Simulation summary

Cs3CrO3 in P213 / PBE+U / formation energy: -1.70 eV/atom
IrCuAl₂ in P4/mmm / LAK / formation energy: -0.65 eV/atom
AgLaTa₂O₇ in P4/mmm / MACE-MPA-0+D3(BJ) (machine-learned potential) / formation energy: -2.73 eV/atom
Al2NP in P-6m2 / PET-OMat-S (machine-learned potential) (remark: doubtful: it includes the strain energy of another functional's geometry) / formation energy: 0.13 eV/atom